Calculated properties

formula; space group; method; remark; formation energy [eV/atom]; experiment
AlWNb; Cmcm, #63; HSE06 hybrid DFT; -; -0.1; -
Na2GeBrCl3; Amm2, #38; revTPSS; -; -1.4; -
Rh2LaB2O; I4/mmm, #139; r²SCAN+D3(BJ)-ATM; -; -1.3; -
AsBi4P; Cm; HSE06+D3(BJ); -; 0.1; -
NbZrN2; P-6, #174; PET-MAD-S 1.6 (machine-learned potential); -; -1.5; -
Ga2Cu4Zr3; P-62m, #189; PET-MAD-S 1.6 (machine-learned potential); -; -0.4; -
Pb7Ge4Si; P3m1, #156; DFT (PBEsol); -; 0.4; -
ZnIrFeTa; F-43m, #216; MS-B86bl; -; -0.4; -
In2Te; Cmcm, #63; r²SCAN+SOC; -; -0.3; In2Te (phase not stated): formation enthalpy = -19 kcal/mol, or -0.275 eV/atom (298 K)
BaCaNiSbO6; F-43m; HSE06 hybrid DFT; -; -1.8; -
Na3BrF2; P-3m1; RPA@r²SCAN; -; -2.5; -
Ge5HfN8; R-3m, #166; DFT-LDA; -; -0.5; -
Zn2MgSe2Te; P3m1, #156; r2SCAN meta-GGA; -; -0.9; -
AlIrMnTa; F-43m, #216; HSE06 hybrid DFT; -; -0.5; -
Y4GaInAs6; Cm, #8; DFT-LDA; doubtful: it includes the strain energy of another functional's geometry; -0.8; -
InGa2AlN2As2; Pm; DFT (PBEsol); -; -0.2; -